Relaxed structures from a DFT study of P substituting for Ni at the coincidence interface of NiAl(110) with Si-terminated 3C-SiC(111)

They can include metastable forms and reference structures, such as a clean host or a free molecule. Learned potentials proposed many of the starting structures, and made any amorphous part.

A slab (Al60C56Ni59PSi56, net moment 10.5 μB), relaxed in r2SCAN with the first 48 atoms held:
232
Lattice="0 8.0993 0 -14.3177 0 0 0 0 33.24" pbc="T T F"
Si -14.271 0.016 14.029
Si -2.995 0.574 14.04
Si -0.983 2.911 14
Si -4.018 3.498 13.998
Si -13.252 5.197 14.044
Si -1.98 5.768 14.022
Si -5.034 6.35 14.031
Si -8.126 6.944 14.022
Si -6.059 1.154 14.105
Si -9.154 1.729 14.142
Si -12.248 2.318 14.051
Si -7.07 4.089 14.058
Si -10.185 4.643 14.057
Si -11.228 7.547 14.056
C -2.678 2.324 14.635
C -5.705 2.917 14.592
C -0.622 4.632 14.622
C -3.672 5.217 14.618
C -12.92 6.954 14.571
C -1.64 7.537 14.625
C -4.682 0.003 14.721
C -10.888 1.192 14.744
C -13.958 1.771 14.692
C -8.787 3.513 14.713
C -11.867 4.051 14.686
C -6.752 5.821 14.674
C -9.829 6.373 14.699
C -7.776 0.564 14.789
Al -10.721 2.905 16.445
Ni -0.546 0.825 16.458
Ni -3.714 1.017 16.47
Al -13.605 2.851 16.503
Al -2.242 3.004 16.506
Al -5.167 3.062 16.527
Ni -9.293 4.966 16.465
Al -13.447 6.874 16.506
Al -2.092 6.977 16.52
Al -7.948 3.015 16.563
Ni -12.108 4.766 16.646
Ni -0.666 4.854 16.634
Ni -3.642 5.084 16.633
Ni -6.503 5.178 16.638
Al -10.624 6.894 16.598
Al -7.863 7.052 16.592
Al -5.022 7.127 16.579
Ni -11.882 0.852 16.651
Ni -6.678 0.978 16.685
Ni -9.283 0.918 16.761
P -10.53 2.865 4.787
Si -3.042 0.549 6.485
Si -6.122 1.14 6.476
Si -9.292 1.802 6.512
Si -12.085 2.327 6.505
Si -0.978 2.867 6.473
Si -4.067 3.443 6.496
Si -10.223 4.449 6.521
Si -2.009 5.756 6.49
Si -5.092 6.336 6.492
Si -8.166 6.907 6.466
Si -11.219 7.494 6.547
Si -14.269 8.064 6.476
Si -7.155 4.015 6.562
Si -13.24 5.156 6.563
C -7.865 0.591 7.011
C -13.872 1.73 7.002
C -9.864 6.275 7.025
C -2.685 2.292 7.082
C -5.766 2.871 7.114
C -0.643 4.603 7.099
C -3.716 5.189 7.09
C -6.794 5.774 7.101
C -12.916 6.915 7.115
C -1.662 7.505 7.083
C -4.751 8.084 7.085
C -10.874 1.095 7.233
C -8.81 3.452 7.243
C -11.905 4.034 7.241
Si -7.821 0.577 8.978
Si -13.915 1.724 8.968
Si -2.689 2.299 8.988
Si -5.761 2.874 9.021
Si -0.642 4.609 9.005
Si -3.714 5.195 8.995
Si -6.786 5.776 9.007
Si -9.847 6.326 8.994
Si -12.913 6.925 9.023
Si -1.663 7.504 8.988
Si -4.739 8.088 8.991
Si -10.871 1.124 9.081
Si -8.813 3.453 9.093
Si -11.896 4.035 9.088
C -12.579 0.567 9.647
C -1.31 1.152 9.582
C -4.39 1.725 9.618
C -13.601 3.452 9.637
C -2.345 4.042 9.601
C -5.416 4.626 9.617
C -0.297 6.354 9.618
C -3.367 6.939 9.605
C -6.446 7.526 9.601
C -9.493 8.073 9.637
C -7.452 2.291 9.668
C -10.521 2.873 9.698
C -8.477 5.208 9.653
C -11.538 5.786 9.654
Si -12.581 0.576 11.537
Si -1.321 1.157 11.493
Si -4.388 1.73 11.523
Si -13.6 3.466 11.524
Si -2.342 4.053 11.495
Si -5.407 4.629 11.516
Si -8.471 5.206 11.542
Si -11.54 5.786 11.546
Si -0.292 6.361 11.52
Si -3.358 6.944 11.507
Si -6.427 7.528 11.516
Si -9.491 8.095 11.543
Si -7.446 2.299 11.57
Si -10.518 2.883 11.581
C -14.28 0.017 12.131
C -3.019 0.585 12.128
C -0.984 2.896 12.113
C -4.035 3.479 12.103
C -13.239 5.202 12.131
C -1.992 5.793 12.113
C -5.061 6.38 12.125
C -6.083 1.147 12.179
C -9.15 1.729 12.216
C -12.234 2.315 12.167
C -7.106 4.058 12.151
C -10.168 4.634 12.169
C -8.124 6.953 12.15
C -11.19 7.535 12.161
Al -2.14 0.928 18.431
Ni -0.648 6.975 18.449
Al -13.551 0.883 18.499
Al -5.045 0.973 18.535
Ni -0.721 2.916 18.511
Ni -6.509 3.005 18.524
Ni -3.641 2.977 18.47
Al -2.143 4.975 18.545
Ni -12.101 6.944 18.511
Ni -3.56 7.025 18.527
Ni -12.13 2.878 18.56
Ni -9.331 2.938 18.562
Al -13.566 4.924 18.567
Al -10.698 4.936 18.574
Al -7.906 4.994 18.582
Al -5.04 5.017 18.579
Ni -9.277 7.006 18.611
Ni -6.459 7.058 18.613
Al -10.703 0.9 18.681
Al -7.898 0.953 18.701
Ni -3.563 0.918 20.494
Ni -0.712 0.936 20.483
Al -2.153 2.94 20.533
Al -2.122 7.006 20.539
Ni -12.176 0.937 20.608
Ni -6.428 0.91 20.625
Al -13.597 2.939 20.572
Al -10.726 2.949 20.636
Al -5.021 2.949 20.57
Al -7.884 2.958 20.633
Ni -12.162 4.961 20.578
Ni -9.306 4.984 20.599
Ni -6.444 4.98 20.588
Ni -3.568 4.969 20.571
Ni -0.709 4.968 20.567
Al -13.591 6.996 20.552
Al -10.743 6.988 20.62
Al -7.868 6.996 20.646
Al -4.988 7.006 20.59
Ni -9.307 0.916 20.71
Al -2.138 0.919 22.547
Al -13.625 0.923 22.58
Al -4.975 0.924 22.588
Ni -6.437 2.937 22.649
Ni -3.556 2.952 22.588
Ni -0.723 2.952 22.599
Al -13.601 4.971 22.591
Al -10.74 4.97 22.625
Al -7.87 4.965 22.629
Al -4.999 4.964 22.595
Al -2.139 4.972 22.583
Ni -12.194 7.006 22.62
Ni -6.411 6.992 22.645
Ni -3.557 6.988 22.616
Ni -0.718 6.989 22.595
Al -10.759 0.922 22.656
Al -7.85 0.921 22.661
Ni -12.168 2.947 22.663
Ni -9.306 2.931 22.714
Ni -9.309 7.005 22.657
Ni -12.205 0.938 24.624
Ni -6.4 0.933 24.626
Ni -3.552 0.918 24.597
Ni -0.728 0.919 24.594
Al -13.636 2.944 24.619
Al -4.969 2.948 24.61
Al -2.144 2.945 24.61
Ni -12.188 4.946 24.614
Ni -9.305 4.994 24.63
Ni -6.415 4.96 24.612
Ni -3.56 4.976 24.611
Ni -0.72 4.966 24.612
Al -13.612 6.992 24.624
Al -4.986 6.995 24.637
Al -2.136 6.994 24.621
Ni -9.306 0.895 24.652
Al -10.764 6.992 24.65
Al -7.849 6.993 24.657
Al -10.705 2.945 24.765
Al -7.896 2.946 24.757
Ni -12.287 2.94 26.544
Ni -6.316 2.945 26.537
Ni -3.541 2.948 26.541
Ni -0.75 2.946 26.547
Ni -3.551 6.995 26.547
Ni -0.723 6.992 26.543
Ni -12.231 6.995 26.55
Ni -9.308 6.999 26.573
Ni -6.375 6.999 26.556
Al -10.795 0.902 26.694
Al -7.814 0.906 26.69
Al -2.141 0.917 26.742
Al -10.787 4.988 26.691
Al -7.818 4.988 26.687
Al -2.142 4.973 26.742
Al -13.64 0.918 26.758
Al -4.963 0.92 26.755
Al -13.628 4.97 26.754
Al -4.974 4.973 26.754
